Computed values

Within r2SCAN with semicore states, an In atom (bonded to 5 O at 2.08 to 2.30 Å) in amorphous InGaZnO4 of low density (5.24 g/cm³) (defect-free, quenched sample 5) (remark: such values missed their lab check, which had only other elements; a learned potential made the glass) is found to have a quadrupole coupling C_Q of ¹¹⁵In of -200 MHz.

Within r2SCAN + transition-state theory, H at an interstitial site in amorphous Ga-Zn oxide (Ga:Zn = 5:1 at. ratio) (number of atoms: 174, sample index: 4) (remark: a learned potential made the glass; the activation energy is too high, to judge by measurements) is found to have a log10 of the defect's diffusivity in cm²/s (charge +1, at 100 °C) of -21.5, a log10 of the defect's diffusivity in cm²/s (charge +1, at 200 °C) of -17.1, a log10 of the defect's diffusivity in cm²/s (charge +1, at 300 °C) of -14.2 and a log10 of the defect's diffusivity in cm²/s (charge +1, at 400 °C) of -12.2.

Substitutional fluorine on the nitrogen site complexed with a gallium monovacancy in wurtzite GaN (space group P63mc) (spin magnetic moments of 1 and 0 μB in charge states 0 and -1, respectively) was studied in HISS (remark: such barriers missed their lab check, and real ones can be far lower), where its classical capture barrier from the configuration-coordinate curves (electron capture at charge 0) equals 0.59 eV, its Marcus capture barrier (electron capture at charge 0) equals 0.64 eV and its Marcus capture barrier (hole capture at charge -1) equals 0.52 eV.

the second transition state in the aqueous cleavage of the Si-O bond of Si(CH2SiH3)(OH)2-OSiH3 (a cluster model of a low-k film or a silane's monolayer) by acid hydrolysis with H3O⁺ (3 further explicit waters, etchant at 1 mol/L, associative path; at this point: Si-O breaks and H transfer) was studied in ωB97M-V/SMD//B3LYP-D4, where its Si-O Wiberg bond order (bond to the leaving group) equals 0.30, its intrinsic atomic orbital charge on the central Si equals 1.79 e and its intrinsic atomic orbital charge on the leaving O equals -0.84 e.

amorphous indium zinc oxide (5:1 In:Zn) with one O replaced by N (In–O bond distances of 2.09, 2.14 and 2.19 Å at this oxygen site before the defect is introduced) was studied in DFT (r2SCAN) (remark: a learned potential made the glass; not checked against measurements, and a related check on crystals missed; a single hole may be bound too weakly; one site in one model), where its transition level below conduction band (+1/0) equals -0.24 eV, its transition level below conduction band (0/-1) equals -0.16 eV, its transition level above valence band (+1/0) equals 1.10 eV and its transition level above valence band (0/-1) equals 1.03 eV.

Within DFT (r2SCAN), an asymmetric Σ3 (552)//(112) tilt boundary about [1-10] in BCC Mo is found to have a radius of the largest interstitial hole, to the nearest nucleus of 2.13 Å.

CaCu2P2 (space group I4/mmm) (after r2SCAN structural relaxation) was studied in DFT (r2SCAN), where its product ρλ of resistivity and mean free path (constant mean free path, along a) equals 32.5 ×10⁻¹⁶ Ω m², its product ρλ of resistivity and mean free path (constant mean free path, along c) equals 25.6 ×10⁻¹⁶ Ω m² and its product ρλ of resistivity and mean free path (constant mean free path, from the conductivity's mean over directions) equals 29.8 ×10⁻¹⁶ Ω m².

PH3 on an amorphous Al2O3 film surface with [OH] = 7.2 nm⁻² (molecular adsorption, coverage 0.90 nm⁻²) was studied in r2SCAN+rVV10 (remark: one small patch, and a learned potential made the glass; the surface is metastable, as it has a lower form), where its deformation energy of the surface equals 0.19 eV, its deformation energy of the adsorbate equals 0.04 eV, its interaction energy of the deformed adsorbate and surface equals -0.73 eV, its nonlocal dispersion term of the adsorption energy equals -0.16 eV, its zero-point energy change on adsorption equals 0.07 eV and its highest harmonic wavenumber of the adsorbate equals 2452 cm-1.

Within RPBE//r2SCAN+rVV10, the reaction SiH3Cl(g) → SiH2Cl* + H* (dissociative adsorption) at two neighbouring rebonded atoms at a step's foot (bare Si and bare Si) on otherwise hydrogen-covered silicon (001)-(2×1) surface with SB steps in the rebonded configuration (cell cross-section 4.73 nm² parallel to the surface) (remark: not checked against measurements) is found to have an adsorption energy before reaction (negative if bound) of 0.10 eV and a reaction energy (from the separated reactants to the product) of -2.03 eV.

Cr on Hf's site in monoclinic HfO2 (space group P21/c) (net spin 3 μB at charge -1 and 4 μB at charge -2) was studied in HISS (remark: such values missed their lab check), where its vertical emission energy if radiative (electron capture at charge -1) equals 0.05 eV and its vertical photoionization energy (electron release from charge -2) equals 3.76 eV.

Within transition-state theory on rev-vdW-DF2//r2SCAN+rVV10, the reaction [C3H8N]* + HfCl4 → Cl* + [C3H8N]HfCl3* at a full inhibitor layer of trimethylamine (bound by NMe3 → C3H8N* + ½ H2; 3.2 per nm²) on bare Ru(0001) surface (surface cell area 1.57 nm², p = 10 Pa) (remark: not checked against measurements; from a constrained structure, not a true saddle; the product can fall back, so it assumes a further step that takes 1 s; the top may be a constrained point on the way into the layer; with estimated vibrations) is found to have a log10 of the net rate per site in s⁻¹, ignoring competing reactions (150 °C) of -3.2, a log10 of the net rate per site in s⁻¹, ignoring competing reactions (250 °C) of -5.1 and a log10 of the net rate per site in s⁻¹, ignoring competing reactions (350 °C) of -6.4.

An O atom (bonded to 4 Al at 1.87 to 2.05 Å; 3.7 Å into the amorphous Al2O3 from the electrode's outer plane) in a stack of W(110)/a-Al2O3/W(110) was studied in r2SCAN ΔSCF (remark: atoms' shifts narrowly missed their lab check; one small model of the interface; the stack has a lower, rebuilt form; the oxide's binding energies are probably too high), where its core-level O 1s binding energy (from the Fermi level, calibrated to one measured line) equals 532.18 eV.